First-principles data

TiNi (Pm3̄m), lattice parameters set to TiPt values / r2SCAN / density of states within about 0.2 eV of the Fermi level 1.632 states/eV per atom / mean Fermi velocity 2.445 10⁵ m/s / spin polarisation near the Fermi level 33.47 % / largest spin moment on one atom 0.536 μB
RuCo2NiSi4 (R-3m), -3.6% uniaxial strain along [11-20], other dimensions held / PBE / density of states within about 0.2 eV of the Fermi level 0.372 states/eV per atom / energy relative to the unstrained cell 15.29 meV/atom / uniaxial stress, positive in tension -12.31 GPa
Pt₂LaZn (P4/mmm) / PBEsol / density of states within about 0.2 eV of the Fermi level 0.407 states/eV per atom / mean Fermi velocity 6.160 10⁵ m/s
NbMo₂CN₂ (P3m1), +4.5% shear, axes [0001] and [112̄0] / optB88-vdW / density of states within about 0.2 eV of the Fermi level 0.323 states/eV per atom
tetragonal FeTe (P4/nmm) / LDA / density of states within about 0.2 eV of the Fermi level 0.629 states/eV per atom / mean Fermi velocity 3.352 10⁵ m/s / spin polarisation near the Fermi level 30.79 % / largest spin moment on one atom 2.331 μB; vs expt.: ordered moment = 2 μB (for Fe, approximate value, slight excess Fe, neutron diffraction)
LaPbAlNbO₆ (F4̄3m), at p = 5 GPa / PBE+SOC / density of states within about 0.2 eV of the Fermi level 0.549 states/eV per atom
LaRhGe₃ (I4mm) / WC / density of states within about 0.2 eV of the Fermi level 0.332 states/eV per atom
Si5Ge4Sn (R3m), at 2 GPa / GFN1-xTB (tight binding) / density of states within about 0.2 eV of the Fermi level 0.079 states/eV per atom
Fe2Co5Pt3 (P3m1) / r2SCAN / density of states within about 0.2 eV of the Fermi level 0.814 states/eV per atom / spin polarisation near the Fermi level -56.40 % / largest spin moment on one atom 2.930 μB
W2TaN3 (P-6m2) / r2SCAN / density of states within about 0.2 eV of the Fermi level 0.443 states/eV per atom
B1 HfC / rSCAN / density of states within about 0.2 eV of the Fermi level 0.118 states/eV per atom
CoRuCuAl (I4̄m2), lattice parameters set to CoNiCuAl values / LDA / density of states within about 0.2 eV of the Fermi level 1.050 states/eV per atom / mean Fermi velocity 2.093 10⁵ m/s / spin polarisation near the Fermi level -27.05 % / largest spin moment on one atom 0.643 μB
FeCo₃ (Pmm2), -1% (001) biaxial strain / PBEsol / density of states within about 0.2 eV of the Fermi level 1.177 states/eV per atom / mean Fermi velocity 2.162 10⁵ m/s / spin polarisation near the Fermi level -33.20 % / largest spin moment on one atom 2.269 μB / energy relative to the unstrained cell 2.572 meV/atom / mean in-plane stress, positive in tension -3.519 GPa
Ni₃Ag₃In₂ (R3m), at p = 3 GPa / WC / density of states within about 0.2 eV of the Fermi level 0.609 states/eV per atom
CoNi₂Si₆ (Immm) / r2SCAN / density of states within about 0.2 eV of the Fermi level 0.118 states/eV per atom
rutile-type RuO₂ / r2SCAN / density of states within about 0.2 eV of the Fermi level 0.481 states/eV per atom
3R-LiTiS₂ (R3̄m) / PBE (remark: doubtful) / density of states within about 0.2 eV of the Fermi level 0.573 states/eV per atom / spin polarisation near the Fermi level 16.45 % / largest spin moment on one atom 0.202 μB
cubic Laves phase LuAl2 (Fd-3m) / LDA / density of states within about 0.2 eV of the Fermi level 0.621 states/eV per atom
ordered ReS₀.₅Se₀.₅Te (P3m1) / LDA / density of states within about 0.2 eV of the Fermi level 0.746 states/eV per atom
ZrCoGe₂Si₂ (C2) / r2SCAN+rVV10 / density of states within about 0.2 eV of the Fermi level 0.586 states/eV per atom
Nb₂W₃ (I4/mmm) / r2SCAN / density of states within about 0.2 eV of the Fermi level 0.498 states/eV per atom
HfW₂N₃ (P3̄m1), lattice parameters set to HfNb₂N₃ values / LDA / density of states within about 0.2 eV of the Fermi level 0.460 states/eV per atom
PtAgCu4 (Cm) / PBEsol / density of states within about 0.2 eV of the Fermi level 0.307 states/eV per atom
BaMgIrO₄ (I4mm) / PBE / density of states within about 0.2 eV of the Fermi level 0.468 states/eV per atom / spin polarisation near the Fermi level -58.35 % / largest spin moment on one atom 0.594 μB